The neutral titanium vacancy (VTi) in tetragonal ZrTiSi2Se2 [P4mm] (48-atom cell, from the pure elements) was studied in HSE06 (remark: doubtful: it includes the strain energy of another functional's geometry), where its formation energy E_f equals 4.18 eV.
The neutral sodium vacancy (VNa) in rhombohedral KNa2Ag3P2 [R-3m] (32-atom cell, from the pure elements) was studied in PBEsol, where its formation energy E_f equals 1.73 eV.